Simulation summary

Within SCAN, CuAu-I Ga0.5Al0.5As (remark: doubtful: it includes the strain energy of another functional's geometry) is found to have an energy difference ΔE with respect to the C222 ordered configuration of -0.078 meV/atom.
SnSi2Ge3 (C2221) was studied in revPBE, where its energy difference ΔE with respect to the C222 ordered configuration equals -11.35 meV/atom.